According to ωB97M-V/SMD//B3LYP-D4, the third transition state in the aqueous cleavage of the Si-N bond of Si(NHSiH3)(NH2)2-NHSiH3 (a cluster model of silicon nitride) by H2F3⁻ (3 further explicit waters, etchant at 1 mol/L, associative path; at this point: Si-F forms) has a Wiberg index of the scissile Si–N bond to the leaving group of 0.69, a charge of the central Si in Knizia's intrinsic atomic orbital scheme of 1.77 e, an IAO partial charge of the leaving nitrogen atom of -1.18 e and a Wiberg bond index of the forming Si–F bond of 0.10. At the ωB97M-V/SMD//B3LYP-D4 level, TS2 of H2O attack on the Si–N bond in aqueous solution, SiF3–N(SiH3)2 Si3N4 model cluster (1 further explicit water, in pure water, associative path; at this point: 2 H transfers) shows a Wiberg index of the scissile Si–N bond to the leaving group of 0.61, a charge of the central Si in Knizia's intrinsic atomic orbital scheme of 1.96 e and an IAO partial charge of the leaving nitrogen atom of -1.27 e. At the ωB97M-V/SMD//B3LYP-D4 level, the second transition state in the aqueous cleavage of the Si-N bond of Si(NH2)(OH)2-NHSiH3 (a silicon nitride cluster model) by OH⁻ with N(CH3)4⁺ (3 further explicit waters, etchant at 1 mol/L, its parts already together, associative path; at this point: 2 H transfers) shows a Wiberg index of the scissile Si–N bond to the leaving group of 0.74, a charge of the central Si in Knizia's intrinsic atomic orbital scheme of 1.78 e and an IAO partial charge of the leaving nitrogen atom of -1.18 e. According to ωB97M-V/SMD//B3LYP-D4, the fourth transition state in the aqueous cleavage of the Si-N bond of Si(NHSiH3)F2-NHSiH3 (a cluster model of silicon nitride) by water (helped by NH3) (3 further explicit waters, etchant at 1 mol/L, associative path; at this point: Si-N breaks) has a Wiberg index of the scissile Si–N bond to the leaving group of 0.23, a charge of the central Si in Knizia's intrinsic atomic orbital scheme of 1.88 e and an IAO partial charge of the leaving nitrogen atom of -0.96 e. At the ωB97M-V/SMD//B3LYP-D4 level, the first transition state in the aqueous cleavage of the Si-N bond of SiCl(OH)2-NHSiH3 (a cluster model of nitride with leftover Cl) by two HF (3 further explicit waters, etchant at 1 mol/L, its parts already together, associative path; at this point: Si-F forms and 2 H transfers) shows a Wiberg index of the scissile Si–N bond to the leaving group of 0.81, a charge of the central Si in Knizia's intrinsic atomic orbital scheme of 1.73 e, an IAO partial charge of the leaving nitrogen atom of -1.19 e and a Wiberg bond index of the forming Si–F bond of 0.18. At the ωB97M-V/SMD//B3LYP-D4 level, the intermediate in the aqueous cleavage of the Si-N bond of Si(NHSiH3)2F-NHSiH3 (a cluster model of silicon nitride) by acetic acid (3 further explicit waters, etchant at 1 mol/L, associative path; at this point: adduct) shows a Wiberg index of the scissile Si–N bond to the leaving group of 0.53, a charge of the central Si in Knizia's intrinsic atomic orbital scheme of 1.79 e, an IAO partial charge of the leaving nitrogen atom of -0.96 e and a Wiberg bond order (WBO) of the new silicon–oxygen bond of 0.41. At the ωB97M-V/SMD//B3LYP-D4 level, the transition state of the second step of aqueous silicon–nitrogen bond cleavage by HF2⁻ in the silicon nitride model compound Si(NH2)2(OH)–NHSiH3 (4 further explicit waters, etchant at 1 mol/L, associative path; at this point: H transfer) shows a Wiberg index of the scissile Si–N bond to the leaving group of 0.58, a charge of the central Si in Knizia's intrinsic atomic orbital scheme of 1.82 e and an IAO partial charge of the leaving nitrogen atom of -1.04 e. At the ωB97M-V/SMD//B3LYP-D4 level, the seventh transition state in the aqueous cleavage of the Si-N bond of Si(NH2)3-N(SiH3)2 (a cluster model of silicon nitride) by water (helped by H3PO4) (3 further explicit waters, etchant at 1 mol/L, associative path; at this point: Si-N breaks) shows a Wiberg index of the scissile Si–N bond to the leaving group of 0.14, a charge of the central Si in Knizia's intrinsic atomic orbital scheme of 1.78 e and an IAO partial charge of the leaving nitrogen atom of -1.16 e. At the ωB97M-V/SMD//B3LYP-D4 level, the fourth transition state in the aqueous cleavage of the Si-N bond of SiCl(OH)2-NHSiH3 (a cluster model of nitride with leftover Cl) by F⁻ with NH4⁺ (3 further explicit waters, etchant at 1 mol/L, its parts already together, associative path; at this point: Si-N breaks) shows a Wiberg index of the scissile Si–N bond to the leaving group of 0.19, a charge of the central Si in Knizia's intrinsic atomic orbital scheme of 1.77 e and an IAO partial charge of the leaving nitrogen atom of -0.97 e. At the ωB97M-V/SMD//B3LYP-D4 level, the third transition state (TS3) in the aqueous hydrolysis of the Si-N bond of the SiF3-NHSiH3 cluster model of silicon nitride (4 further explicit waters, in pure water, associative path; at this point: H transfer) shows a Wiberg index of the scissile Si–N bond to the leaving group of 0.61, a charge of the central Si in Knizia's intrinsic atomic orbital scheme of 1.98 e and an IAO partial charge of the leaving nitrogen atom of -1.08 e. According to ωB97M-V/SMD//B3LYP-D4, transition state 2 along the aqueous HF + H3PO4 pathway cleaving Si-N in Si(NHSiH3)(OH)2-NHSiH3, a cluster representing silicon nitride (3 further explicit waters, etchant at 1 mol/L, its parts already together, associative path; at this point: Si-N breaks) has a Wiberg index of the scissile Si–N bond to the leaving group of 0.12, a charge of the central Si in Knizia's intrinsic atomic orbital scheme of 1.91 e and an IAO partial charge of the leaving nitrogen atom of -1.00 e. At the ωB97M-V/SMD//B3LYP-D4 level, the intermediate in the aqueous cleavage of the Si-N bond of Si(OPO(OH)2)(OH)2-NHSiH3 (a cluster model of nitride in phosphoric acid) by H2PO4⁻ (3 further explicit waters, etchant at 1 mol/L, associative path; at this point: adduct) shows a Wiberg index of the scissile Si–N bond to the leaving group of 0.40, a charge of the central Si in Knizia's intrinsic atomic orbital scheme of 1.86 e and an IAO partial charge of the leaving nitrogen atom of -0.93 e. At the ωB97M-V/SMD//B3LYP-D4 level, the first intermediate in the aqueous hydrolysis of the Si-N bond of Si(NH2)2(OH)-NHSiH3 (a cluster model of silicon nitride) (4 further explicit waters, in pure water, associative path; at this point: adduct) shows a Wiberg index of the scissile Si–N bond to the leaving group of 0.74, a charge of the central Si in Knizia's intrinsic atomic orbital scheme of 1.74 e and an IAO partial charge of the leaving nitrogen atom of -1.19 e. At the ωB97M-V/SMD//B3LYP-D4 level, the first transition state in the aqueous cleavage of the Si-N bond of Si(NH2)(OH)2-NH2 (a cluster model of silicon nitride) by HO2⁻ (keeping its O-O bond) (3 further explicit waters, etchant at 1 mol/L, associative path; at this point: Si-O forms) shows a Wiberg index of the scissile Si–N bond to the leaving group of 0.72, a charge of the central Si in Knizia's intrinsic atomic orbital scheme of 1.83 e, an IAO partial charge of the leaving nitrogen atom of -1.02 e and a Wiberg bond index of the forming Si–O bond of 0.11. According to ωB97M-V/SMD//B3LYP-D4, the third intermediate in the aqueous cleavage of the Si-N bond of Si(NH2)2(OH)-NHSiH3 (a cluster model of silicon nitride) by NH2OH (by its O) (3 further explicit waters, etchant at 1 mol/L, associative path; at this point: adduct) has a Wiberg index of the scissile Si–N bond to the leaving group of 0.45. According to ωB97M-V/SMD//B3LYP-D4, the first TS in the aqueous-phase, NH3-promoted hydrolysis of the Si-N bond of SiCN modeled as the cluster Si(CH2SiH3)(OH)2-NHSiH3 (3 further explicit waters, etchant at 1 mol/L, associative path; at this point: Si-O forms and H transfer) has a Wiberg index of the scissile Si–N bond to the leaving group of 0.74, a charge of the central Si in Knizia's intrinsic atomic orbital scheme of 1.72 e, an IAO partial charge of the leaving nitrogen atom of -1.16 e and a Wiberg bond index of the forming Si–O bond of 0.36. According to ωB97M-V/SMD//B3LYP-D4, the second intermediate in the aqueous cleavage of the Si-N bond of Si(NH2)3-NH2 (a cluster model of silicon nitride) by acid hydrolysis with H3O⁺ (2 further explicit waters, etchant at 1 mol/L, associative path; at this point: adduct) has a Wiberg index of the scissile Si–N bond to the leaving group of 0.43, a charge of the central Si in Knizia's intrinsic atomic orbital scheme of 1.75 e, an IAO partial charge of the leaving nitrogen atom of -0.76 e and a Wiberg bond order (WBO) of the new silicon–oxygen bond of 0.72. According to ωB97M-V/SMD//B3LYP-D4, the sixth transition state in the aqueous cleavage of the Si-N bond of Si(NH2)2(OH)-N(SiH3)2 (a cluster model of silicon nitride) by HF with HCl (3 further explicit waters, etchant at 1 mol/L, its parts already together, associative path; at this point: Si-N breaks) has a Wiberg index of the scissile Si–N bond to the leaving group of 0.14, a charge of the central Si in Knizia's intrinsic atomic orbital scheme of 1.85 e and an IAO partial charge of the leaving nitrogen atom of -1.15 e. At the ωB97M-V/SMD//B3LYP-D4 level, the seventh intermediate in the aqueous cleavage of the Si-N bond of SiF2-NH in the ring SiF2NH(SiH2NH)3 (a cluster model of silicon nitride) by water (helped by H3PO4) (3 further explicit waters, etchant at 1 mol/L, associative path; at this point: adduct) shows a Wiberg index of the scissile Si–N bond to the leaving group of 0.58, a charge of the central Si in Knizia's intrinsic atomic orbital scheme of 1.93 e, an IAO partial charge of the leaving nitrogen atom of -0.98 e and a Wiberg bond order (WBO) of the new silicon–oxygen bond of 0.80. According to ωB97M-V/SMD//B3LYP-D4, TS3 for Si–N cleavage in Si(NHSiH3)3-NH2 (Si3N4 cluster model) by NH3 in water (3 further explicit waters, etchant at 1 mol/L, associative path; at this point: Si-N forms) has a Wiberg index of the scissile Si–N bond to the leaving group of 0.41, a charge of the central Si in Knizia's intrinsic atomic orbital scheme of 1.70 e, an IAO partial charge of the leaving nitrogen atom of -0.74 e and a Wiberg bond index of the forming Si–N bond of 0.12. According to ωB97M-V/SMD//B3LYP-D4, the fifth intermediate in the aqueous cleavage of the Si-N bond of Si(NH2)F2-NHSiH3 (a cluster model of silicon nitride) by HF with H3PO4 (3 further explicit waters, etchant at 1 mol/L, its parts already together, associative path; at this point: adduct) has a Wiberg index of the scissile Si–N bond to the leaving group of 0.48, a charge of the central Si in Knizia's intrinsic atomic orbital scheme of 1.93 e, an IAO partial charge of the leaving nitrogen atom of -0.93 e and a Wiberg bond order (WBO) of the new silicon–oxygen bond of 0.47. According to ωB97M-V/SMD//B3LYP-D4, TS3 for Si–N cleavage in Si(OH)3-NHSi(OH)3 (Si3N4 cluster model) by H3PO4 in water (3 further explicit waters, etchant at 1 mol/L, associative path; at this point: Si-N breaks and H transfer) has a Wiberg index of the scissile Si–N bond to the leaving group of 0.40, a charge of the central Si in Knizia's intrinsic atomic orbital scheme of 1.88 e and an IAO partial charge of the leaving nitrogen atom of -0.97 e. At the ωB97M-V/SMD//B3LYP-D4 level, the second intermediate in the aqueous cleavage of the Si-N bond of Si(NH2)(OH)2-NHSiH3 (a cluster model of silicon nitride) by two HF (3 further explicit waters, etchant at 1 mol/L, its parts already together, associative path; at this point: adduct) shows a Wiberg index of the scissile Si–N bond to the leaving group of 0.45, a charge of the central Si in Knizia's intrinsic atomic orbital scheme of 1.89 e, an IAO partial charge of the leaving nitrogen atom of -0.94 e and a Wiberg bond order (WBO) of the new silicon–fluorine bond of 0.56. At the ωB97M-V/SMD//B3LYP-D4 level, the second transition state in the aqueous cleavage of the Si-N bond of Si(OSiH3)(NH2)2-NHSiH3 (a cluster model of silicon oxynitride) by water (helped by NH3) (3 further explicit waters, etchant at 1 mol/L, associative path; at this point: H transfer) shows a Wiberg index of the scissile Si–N bond to the leaving group of 0.73, a charge of the central Si in Knizia's intrinsic atomic orbital scheme of 1.73 e and an IAO partial charge of the leaving nitrogen atom of -1.18 e. According to ωB97M-V/SMD//B3LYP-D4, the first transition state in the aqueous cleavage of the Si-N bond of Si(SiH3)2(NH2)-NHSiH3 (a cluster model of silicon-rich nitride) by F⁻ (3 further explicit waters, etchant at 1 mol/L, associative path; at this point: Si-F forms) has a Wiberg index of the scissile Si–N bond to the leaving group of 0.79, a charge of the central Si in Knizia's intrinsic atomic orbital scheme of 1.02 e, an IAO partial charge of the leaving nitrogen atom of -1.16 e and a Wiberg bond index of the forming Si–F bond of 0.18. At the ωB97M-V/SMD//B3LYP-D4 level, the first reaction intermediate formed when the HF2⁻ ion cleaves the Si-N bond of SiF3-NHBH2 (a model cluster for SiBN) in aqueous solution (3 further explicit waters, etchant at 1 mol/L, associative path; at this point: adduct) shows a Wiberg index of the scissile Si–N bond to the leaving group of 0.69, a charge of the central Si in Knizia's intrinsic atomic orbital scheme of 2.02 e and an IAO partial charge of the leaving nitrogen atom of -0.97 e. According to ωB97M-V/SMD//B3LYP-D4, SiF3-N(SiH3)2 (silicon nitride cluster model) + OH⁻ in water at the first intermediate of Si-N cleavage (6 further explicit waters, etchant at 1 mol/L, associative path; at this point: adduct) has a Wiberg index of the scissile Si–N bond to the leaving group of 0.72, a charge of the central Si in Knizia's intrinsic atomic orbital scheme of 1.93 e, an IAO partial charge of the leaving nitrogen atom of -1.33 e and a Wiberg bond order (WBO) of the new silicon–oxygen bond of 0.72. At the ωB97M-V/SMD//B3LYP-D4 level, the aqueous first transition state for Si-N bond cleavage of Si(OH)2F-NHSiH3, a Si3N4 cluster, by H3PO4 plus H3O⁺ (3 further explicit waters, etchant at 1 mol/L, its parts already together, associative path; at this point: Si-O forms) shows a Wiberg index of the scissile Si–N bond to the leaving group of 0.57, a charge of the central Si in Knizia's intrinsic atomic orbital scheme of 1.96 e, an IAO partial charge of the leaving nitrogen atom of -0.96 e and a Wiberg bond index of the forming Si–O bond of 0.16. According to ωB97M-V/SMD//B3LYP-D4, the second transition state in the aqueous cleavage of the Si-N bond of Si(NH2)2(OH)-NHSiH3 (a cluster model of silicon nitride) by H3PO4 (4 further explicit waters, etchant at 1 mol/L, associative path; at this point: 3 H transfers) has a Wiberg index of the scissile Si–N bond to the leaving group of 0.77, a charge of the central Si in Knizia's intrinsic atomic orbital scheme of 1.76 e and an IAO partial charge of the leaving nitrogen atom of -1.18 e. At the ωB97M-V/SMD//B3LYP-D4 level, the second transition state in the aqueous cleavage of the Si-N bond of Si(OH)3-NHSiH3 (a cluster model of silicon nitride) by acid hydrolysis with H3O⁺ (6 further explicit waters, etchant at 1 mol/L, associative path; at this point: Si-N breaks and H transfer) shows a Wiberg index of the scissile Si–N bond to the leaving group of 0.18, a charge of the central Si in Knizia's intrinsic atomic orbital scheme of 1.90 e and an IAO partial charge of the leaving nitrogen atom of -0.98 e. At the ωB97M-V/SMD//B3LYP-D4 level, the third transition state in the aqueous cleavage of the Si-N bond of Si(OH)3-N(SiH3)2 (a cluster model of silicon nitride) by H2O2 (keeping its O-O bond) (3 further explicit waters, etchant at 1 mol/L, associative path; at this point: Si-N breaks) shows a Wiberg index of the scissile Si–N bond to the leaving group of 0.20, a charge of the central Si in Knizia's intrinsic atomic orbital scheme of 1.88 e and an IAO partial charge of the leaving nitrogen atom of -1.14 e. At the ωB97M-V/SMD//B3LYP-D4 level, Si(NH2)F2-N(SiH3)2 (silicon nitride cluster model) + H2F3⁻ in water at the first intermediate of Si-N cleavage (3 further explicit waters, etchant at 1 mol/L, associative path; at this point: adduct) shows a Wiberg index of the scissile Si–N bond to the leaving group of 0.74, a charge of the central Si in Knizia's intrinsic atomic orbital scheme of 1.92 e and an IAO partial charge of the leaving nitrogen atom of -1.32 e.